Simulation summary

amorphous In-Ga-Zn oxide (In:Ga:Zn = 2:2:1), Zn atom (neighbours O at 1.92, 1.99, 2.00 and 2.01 Å; nearest metal Zn at 2.91 Å), defect-free, quenched sample 7 by r²SCAN ΔSCF (remark: not checked against measurements; a learned potential made the glass) => zinc 2p core-level binding energy minus its mean value in the film without defects -0.43 eV
low-density amorphous InGaZnO$_{4}$ (5.53 g/cm³), Zn atom (neighbours O at 1.92, 2.08, 2.11, 2.12 and 2.17 Å; nearest metal Ga at 2.90 Å; 2.27 Å from the defect) at interstitial H (charge +1; as a hydroxyl; nearest metals Zn at 2.3 Å, Zn at 2.4 Å, In at 2.5 Å, Ga at 2.7 Å and Ga at 3.4 Å) by r²SCAN ΔSCF (remark: not checked against measurements; a learned potential made the glass; without the cell's charged background, about 0.2 eV higher per unit of positive charge) => zinc 2p core-level binding energy minus its mean value in the film without defects 0.19 eV